| Compound | System | Functional | Remark | Result |
|---|---|---|---|---|
| O vacancy holding two H in amorphous InGaZnO₄ (cooled at 3 K/ps) | mean over sites | HSE06 (relaxed in HSE06) + transition-state theory with r2SCAN prefactors | a learned potential made the glass; not checked against measurements; in r2SCAN it would probably ionise first at some sites | log10 hop frequency per second over the lowest barrier taking two H bonded to metals to one H bonded to a metal plus a hydroxyl, charge 0, 100 °C -4.2; log10 hop frequency per second over the lowest barrier taking two H bonded to metals to one H bonded to a metal plus a hydroxyl, charge 0, 250 °C 0.6; log10 hop frequency per second over the lowest barrier taking two H bonded to metals to one H bonded to a metal plus a hydroxyl, charge 0, 400 °C 3.4 |
| gas-phase reaction HfCl3(acac) → HfCl2(acac) + Cl | acac: acetylacetonato | ωB97M(2)//PBE0-D3(BJ) | not checked against measurements | bond dissociation energy at 298 K (as an enthalpy) 428.4 kJ/mol |
| clean RuAl(110) surface | B atom (in B2H4; bonded to 3 H and B, and to Ru of the surface) of reacted B2H6 (split into B2H4 (on Ru) and 2 × H (on Ru)), coverage 1.00 per nm² | RPBE ΔSCF on r2SCAN+rVV10 geometries | not checked against measurements; other products may be lower | B 1s binding energy shift with respect to B bound to 4 H and another B in gaseous B₂H₆ (adsorbate-free surface's work function added) -3.96 eV |
| an isolated pair of neutral Al and Y atoms | lowest electronic state found | scalar-relativistic r2SCAN | - | highest occupied molecular orbital energy at a separation of 1.1 Å -3.20 eV; highest occupied molecular orbital energy at a separation of 1.2 Å -3.48 eV; highest occupied molecular orbital energy at a separation of 1.3 Å -3.53 eV; highest occupied molecular orbital energy at a separation of 1.4 Å -3.56 eV; highest occupied molecular orbital energy at a separation of 1.5 Å -3.54 eV; highest occupied molecular orbital energy at a separation of 1.6 Å -3.46 eV |
| Ge substituting for one Ir atom at a depth of 3.5 Å in Si-terminated IrSi(011) | axes b < a < c | rev-vdW-DF2 | a whole plane shifted sideways, so it may depend on the slab's size | Ge height above the topmost atoms of the clean surface -3.30 angstrom; Ge displacement from the ideal lattice site 0.23 angstrom; nearest Ge–Si separation 2.55 angstrom; nearest Ge–Ir separation 2.61 angstrom; atoms-in-molecules (AIM) charge of germanium 0.28 e; Δr_max (host atoms) 0.48 angstrom |
| Cl-covered monoclinic HfO₂(-111), 9.2 Cl atoms/nm² | reaction Hf* + Cl* + CH4(g) → Hf(CH3)* + HCl(g) at a top Hf atom (originally bonded to 4 O and 3 Cl), 1.31 nm² cell | r2SCAN+rVV10 | not checked against measurements; includes the strain of a crowded layer; may include a rearrangement of the surface | ligand uptake energy (negative = exothermic) 1.94 eV |
| 4H-SiC(0001) surface with each topmost Si atom terminated by one H | band of the bend of SiH bonded to three C (24 modes per cell), 1.0 nm² cell | rev-vdW-DF2 | - | intensity-weighted centroid of the harmonic frequencies 740 cm⁻¹ |
| NiAl (CsCl structure) Σ3 (112)[1-10] STGB containing Zn substituted for Al | 1.24 solute atoms per nm² | DFT-r2SCAN | not checked against measurements | most-stable-site segregation energy, bulk NiAl same-site reference, negative when bound -0.19 eV |